rev-vdW-DF2 run on solid Zr(C6H10NO)2(NEt2)2 (C6H10NO has SMILES CN=C(C)C=C(C)[O-]), molecular crystal, space group C2/c, 2 formula units per primitive cell finished: average zirconium–oxygen bond length = 2.086 Å, average zirconium–nitrogen bond length = 2.238 Å, closest approach of carbon and hydrogen atoms in different molecules = 2.77 Å, shortest H···H contact between neighboring molecules = 2.23 Å, shortest C···C contact between neighboring molecules = 3.41 Å